{"compound": "Sr in place of Zr at the 180° domain wall on (010) in polar orthorhombic (Pca21) ZrO2", "system": "with the tetragonal pattern reversed and the polar layers in register, which is locally Pbca, charge -2, defect at (0, 0, 0) of the non-polar parent's cell, one defect per 54 Å² of wall", "method": "r2SCAN+rVV10", "shortest bond of Sr (at its best place at the wall) [Å]": 2.28, "Bader charge of Sr (at its best place at the wall) [e]": 1.59, "shortest bond of Sr (in its preferred domain) [Å]": 2.27, "Bader charge of Sr (in its preferred domain) [e]": 1.58}
{"compound": "substitutional Sr on the Hf site with a paired O vacancy at the 180° domain boundary on the (010) plane in polar Pca2₁ Hf0.5Zr0.5O2", "system": "with the tetragonal pattern reversed and the polar layers in register, which is locally Pbca, cations ordered in planes that alternate along c, charge 0, defect at (0, 0, 0) and (0.25, -0.25, -0.25) of the non-polar parent's cell, 3-fold O site, one defect per 53 Å² of wall", "method": "r2SCAN+rVV10", "remark": "the defect changes its form as the wall passes", "shortest bond of Sr (at its best place at the wall) [Å]": 2.38, "Bader charge of Sr (at its best place at the wall) [e]": 1.60}
{"compound": "Sr-doped 180° (100) domain wall (Sr on the Hf site) in the polar orthorhombic Pca2_1 phase of HfO2", "system": "defect of charge -2 at (0, 0, 0) in paraelectric parent coordinates, one per 51 Å² of wall, tetragonal pattern unreversed, polar layers unshifted", "method": "r2SCAN+rVV10", "shortest bond of Sr (at its best place at the wall) [Å]": 2.28, "Bader charge of Sr (at its best place at the wall) [e]": 1.59, "shortest bond of Sr (in its preferred domain) [Å]": 2.24, "Bader charge of Sr (in its preferred domain) [e]": 1.58}